Simulation summary

## ScZrTaO6 [No. 102], (001) biaxial strain, ε∥ = +2.4%, ε⊥ = 0
DFT-HSE06 results
computed electronic band gap: 4.81 eV